We ran PBE0-D3(BJ)//ωB97X-D3(BJ) on gaseous TaF5(thf) (name: pentafluoro(tetrahydrofuran)tantalum) (remark: not checked against measurements) and found that its vertical ionization energy is 11.15 eV, its adiabatic ionization potential (cation consists of loosely bound fragments) is 9.94 eV, its electron affinity (adiabatic) is 0.25 eV and its VDE of the anion is 1.21 eV.
When C40 TaSi2 in P6222 is calculated with TASK (remark: not checked against measurements), the areal ballistic conductance for transport normal to the (0001) plane is 0.341 ×10¹⁵ S/m², the areal ballistic conductance for transport normal to the (10-10) plane is 0.364 ×10¹⁵ S/m², the areal ballistic conductance for transport normal to the (11-20) plane is 0.382 ×10¹⁵ S/m², the areal ballistic conductance for transport normal to the (10-11) plane is 0.389 ×10¹⁵ S/m² and the mean ballistic G/A, averaged over all planes is 0.382 ×10¹⁵ S/m².
We ran optB88-vdW//rev-vdW-DF2 on CoCl2* → CoCl* + Cl* on Co/Si-terminated CoSi(100) (remark: the same calculation in rev-vdW-DF2 missed its lab check) and found that its transition-state energy relative to the adsorbed reactant is 0.64 eV and its transition-state energy referenced to the vapour-phase reactant is -3.22 eV.
We ran DFT-r2SCAN on an O atom (bonded to 1 In, 1 Ga and 1 Zn; 3.20 Å from the defect) at an O vacancy holding one H (charge +1; as H on metal; the missing O was bonded to 1 Ga and 3 Zn; nearest metals Ga at 1.7 Å, Zn at 2.0 Å, Zn at 2.3 Å, Zn at 2.6 Å and Ga at 3.8 Å) in low-density a-InGaZnO4 (ρ = 4.75 g/cm³) (remark: not checked against measurements; a learned potential made the glass; without the cell's charged background, about 0.2 eV higher per unit of positive charge; with the core hole its sign may differ) and found that its O 1s binding energy shift in the initial-state approximation, relative to the O mean in the pristine film is 0.14 eV and its O 1s BE shift (initial state only, same atom, defective minus pristine) is 0.23 eV.
We ran DFT-r2SCAN on an H on metal at an O vacancy holding one H (charge -1; with two electrons trapped on metals) in amorphous In-Zn mixed oxide with a molar In-to-Zn ratio of 2:1 (remark: such values missed their lab check, which had only other elements; a learned potential made the glass; most sites may ionize in a larger cell; some sites aren't minima in HSE06; most sites include a lasting rearrangement of the glass; most sites are probably less stable than at charge +1) and found that its ²H quadrupole coupling e²qQ/h (C_Q), average magnitude over 4 sites is 0.056 MHz, its minimum magnitude of the ²H quadrupolar coupling constant C_Q over 4 sites is 0.052 MHz, its ²H C_Q magnitude (max. of 4 sites) is 0.062 MHz and its spread (1 s.d.) in the absolute value of the nuclear quadrupole coupling constant C_Q of ²H among 4 sites is 0.005 MHz.
When the reaction Si-H* + BuSH → Si-SBu* + H2 (BuSH = butanethiol) on (101) surface of α-cristobalite SiO2 with 4.9 Si–H bonds per nm² (supercell area 1.63 nm², p_gas = 10 Pa) is calculated with transition-state theory on HSE06-D3(BJ)//r2SCAN+rVV10 (remark: not checked against measurements), the 250 °C desorption rate constant of the gaseous product, as log10(k/s⁻¹) is 11.1.
When single Y atom on free-standing ML 1H-WS2 with an in-plane S divacancy, both vacancies in the top face at adjacent sites (adatom arriving from the upper side, at its relaxed position, 79-atom periodic layer) is calculated with HSE06+rVV10 on r2SCAN+rVV10 geometries, the HOMO energy relative to the vacuum level on the atom's side is -5.09 eV and the LUMO level, with the atom-side vacuum level as zero is -4.04 eV.
We ran DFT-r2SCAN on GaAs in F-43m (in tension along [210], other stresses relaxed) and found that its transverse strain perpendicular to the loading direction and to [001] at 1% tensile strain is -0.1 %, its transverse strain perpendicular to the loading direction and to [001] at 2.5% tensile strain is -0.3 %, its transverse strain perpendicular to the loading direction and to [001] at 5% tensile strain is -0.5 %, its transverse strain perpendicular to the loading direction and to [001] at 7.5% tensile strain is -0.7 %, its transverse strain perpendicular to the loading direction and to [001] at 10% tensile strain is -0.7 % and its transverse strain perpendicular to the loading direction and to [001] at 12.5% tensile strain is -0.7 %.
We ran PBE0-D3(BJ)//ωB97X-D3(BJ) on the gas-phase reaction e + WH2Cl → WHCl + H⁺ + 2e (remark: not checked against measurements) and found that its thermochemical reaction threshold ΔE(0 K) is 16.50 eV.
When TMA/RuO2(110) (clean surface) (coverage 0.85 per nm², reacted: split into AlCH3 (on O and Ru) and C2H6 (unbound), 2 Al-C bonds opened and 1 C-C bond formed) is calculated with vdW-DF2 (remark: the same calculation in r2SCAN+rVV10 missed its lab check; counts from the monomer, though the vapour can be largely dimers; other products may be lower), the reactive adsorption energy relative to the gas-phase molecule (negative = exothermic) is -3.95 eV.
When Cl substituting for P in c-BP (in the q = +2 charge state) is calculated with DFT-r2SCAN, the isotropic on-site force constant of Cl is 5.8 eV/Å².
We ran PBE0-D4//rev-vdW-DF2 on solid W(C5H5)(CF3)(CO)3 (CF3 has SMILES F[C-](F)F) (molecular crystal, space group P1, 1 formula unit per primitive cell, hypothetical packing copied from the Mo analogue) (remark: the same calculation in rev-vdW-DF2 missed its lab check on differences between like compounds; melting and decomposition are ignored; this method overstates metal-organics' vapor pressures, on average over tenfold) and found that its log10 of the 25 °C saturation vapor pressure in Pa is 0.3, its log10 of the 50 °C saturation vapor pressure in Pa is 1.5, its log10 of the 100 °C saturation vapor pressure in Pa is 3.3, its log10 of the 150 °C saturation vapor pressure in Pa is 4.8 and its T_subl at p_sat = 1 Torr is 339 K.
When the elementary step MoI4* + SiH3* → MoI3* + SiH3I* on Si-terminated Mo3Si(110) is calculated with RPBE//rev-vdW-DF2 (remark: this method puts whole depositions too far uphill), the reaction energy with each species adsorbed separately is -0.68 eV.
When the reaction Sn(acac)* + 3 F* → Sn vacancy + SnF3(acac)(g) at a top Sn atom (originally bonded to 5 O and 1 F) on rutile-structured SnO2(110) after surface fluorination to 9.3 F/nm² (periodic surface cell, 1.29 nm² in area) is calculated with r2SCAN+rVV10 (remark: not checked against measurements; sensitive to the slab's thickness), the energy cost of releasing the etch product from the surface into the gas phase is 5.40 eV.
We ran ωB97M-V//PBE0-D3(BJ) on the gas-phase reaction CH3CH(CH3)NCHCHNC(CH2)CH3 → CH3C(CH2)NCHCHNC(CH3)CH3 + H (remark: not checked against measurements) and found that its 298 K enthalpy of reaction is 321.3 kJ mol⁻¹.
When a C atom (in C8H8O2Ru; bonded to 2 H and 2 C; one of 2 alike) of reacted tricarbonyl(1,3-cyclohexadiene)ruthenium (split into C8H8O2Ru (on Mo and O) and CO (on Mo)) on 0.5 ML O(3-fold hollow)/Mo(110)-(2×1) (θ = 0.89 nm⁻²) is calculated with RPBE ΔSCF on r2SCAN+rVV10 geometries (remark: not checked against measurements; other products may be lower), the core-level C 1s binding-energy shift (relative to C bonded to 2 H and 2 C in gaseous Ru(chd)(CO)3, after adding the adsorbate-free surface's work function) is -1.22 eV.